When ordered In$_{0.5}$Al$_{0.5}$Se (I4/mcm, tetragonal) is calculated with DFT-HSE06, the formation energy per atom is -0.8 eV per atom.